Computed values

1. RuInCd30Te24Se8 [No. 35]: r2SCAN+rVV10 ρ 5.76 g cm⁻³, energy relative to competing phases 52 meV/atom, cohesive energy per atom 2.55 eV atom⁻¹, DOS at E_F 0.01 per eV per atom
2. PdGe4O4 [No. 216]: r2SCAN+rVV10 ρ 3.59 g cm⁻³, energy relative to competing phases 354 meV/atom, cohesive energy per atom 4.58 eV atom⁻¹
3. InScMg12Li2S16 [No. 123]: r²SCAN ρ 2.86 g cm⁻³, cohesive energy per atom 4.06 eV atom⁻¹
4. TiMgO2 [No. 187]: r²SCAN ρ 4.56 g cm⁻³, energy relative to competing phases 177 meV/atom, cohesive energy per atom 5.73 eV atom⁻¹